When Ca2CrN2 (calcium chromium nitride) (C2/m) is calculated with DFT (r2SCAN), the average on-site plus induced spin moment μs per Cr is 0.83 μB.
When MoMnP (molybdenum manganese phosphide) (Pnma) is calculated with DFT (r2SCAN), the average on-site plus induced spin moment μs per Mn is 2.13 μB.
When intermetallic MoMn4Ru (F-43m) is calculated with DFT (r2SCAN), the average on-site plus induced spin moment μs per Mn is 2.5 μB.
When SrGdCrO4 (strontium gadolinium chromium oxide) (I4mm) is calculated with DFT (r2SCAN), the average on-site plus induced spin moment μs per Gd is 6.99 μB and the average on-site plus induced spin moment μs per Cr is 2.91 μB.
We ran DFT (r2SCAN) on RbCoTiSe3 (P21/m) and found that its average on-site plus induced spin moment μs per Co is 1.77 μB.
When intermetallic Zr2Co3Ru (R-3m) is calculated with DFT (r2SCAN), the average on-site plus induced spin moment μs per Co is 1.27 μB.
We ran DFT (r2SCAN) on RbCr2HfO8 (rubidium chromium hafnium oxide) (C2/m) and found that its average on-site plus induced spin moment μs per Cr is 0.50 μB.
We ran r2SCAN+U on beta-Ni2As2O7 (C2/m) and found that its average on-site plus induced spin moment μs per Ni is 2 μB.
When intermetallic Zr2Co2Sn (Cmmm) is calculated with DFT (r2SCAN) (remark: With all its spins parallel, the crystal lies 22 meV per spin above this order in r2SCAN, which is far more than in the model. So its spins don't follow the model, and none of these values can be relied on), the average on-site plus induced spin moment μs per Co is 0.86 μB.
We ran r2SCAN+U on RbNiSbF6 (P3) and found that its average on-site plus induced spin moment μs per Ni is 2 μB.
When VCr (Imma) is calculated with DFT (r2SCAN) (remark: With all its spins parallel, the crystal lies 9.5 meV per spin above this order in r2SCAN, which is far less than in the model. So its spins don't follow the model, and none of these values can be relied on), the average on-site plus induced spin moment μs per V is 0.99 μB and the average on-site plus induced spin moment μs per Cr is 1.54 μB.
When β-K2AgF4 is calculated with DFT (r2SCAN), the average on-site plus induced spin moment μs per Ag is 1 μB.
We ran DFT (r2SCAN) on Ba3ReO5Cl2 (Cmcm) and found that its average on-site plus induced spin moment μs per Re is 1 μB.
When intermetallic Y2Co2Al (Immm) is calculated with DFT (r2SCAN), the average on-site plus induced spin moment μs per Co is 1.13 μB.
When Rb2Mn(HPO4)(H2PO4)F2 (P21) is calculated with r2SCAN+U, the average on-site plus induced spin moment μs per Mn is 4 μB.
We ran DFT (r2SCAN) on La2Nb2O5Se2 (I4/mmm) and found that its average on-site plus induced spin moment μs per Nb is 0.72 μB.
We ran DFT (r2SCAN) on LaCrO3 (lanthanum chromium oxide) (Pnma) and found that its average on-site plus induced spin moment μs per Cr is 2.93 μB.
When Ca2ZrMoO6 (calcium zirconium molybdenum oxide) (P-1) is calculated with r2SCAN+U, the average on-site plus induced spin moment μs per Mo is 2 μB.
We ran r2SCAN+U+rVV10 on PbFe2Cl8 (lead iron chloride) (C2/m) and found that its average on-site plus induced spin moment μs per Fe is 5 μB.
We ran r2SCAN+U on cubic EuF2 and found that its average on-site plus induced spin moment μs per Eu is 6.99 μB.
When TiNbMnRh (P4mm) is calculated with DFT (r2SCAN), the average on-site plus induced spin moment μs per Mn is 2.16 μB.
When MgCdCr4Se8 (F-43m) is calculated with DFT (r2SCAN), the average on-site plus induced spin moment μs per Cr is 3 μB.
When CuSeO4 (C2/c) is calculated with r2SCAN+U, the average on-site plus induced spin moment μs per Cu is 1 μB.
When pseudobrookite Fe2TiO5 is calculated with DFT (r2SCAN), the average on-site plus induced spin moment μs per Fe is 4.77 μB.